Calculated properties

- HfSiO4 in I41/amd, no. 141, vanadium dopant on a Hf site: DFT-HSE06 nearest-neighbour V–O distance, charge state -2 2.12 Å, off-centre displacement of the V atom at charge -2 0.31 Å
- Pb2ZrTiO6 in R3m, no. 160, vanadium dopant on a Pb site, lattice site of multiplicity 3 and Wyckoff letter a, bonded to 9 O, bond lengths averaging 2.77 Å: DFT-r2SCAN nearest-neighbour V–O distance, charge state +3 1.60 Å, off-centre displacement of the V atom at charge +3 1.07 Å, nearest-neighbour V–O distance, charge state +1 1.96 Å, off-centre displacement of the V atom at charge +1 0.86 Å, nearest-neighbour V–O distance, charge state 0 2.03 Å, off-centre displacement of the V atom at charge 0 0.77 Å
- ferroelectric LiTaO3, vanadium dopant on a Ta site: DFT-HSE06 nearest-neighbour V–O distance, charge state +4 1.65 Å, off-centre displacement of the V atom at charge +4 0.65 Å, nearest-neighbour V–O distance, charge state +3 1.69 Å, off-centre displacement of the V atom at charge +3 0.60 Å, nearest-neighbour V–O distance, charge state +2 1.69 Å, off-centre displacement of the V atom at charge +2 0.36 Å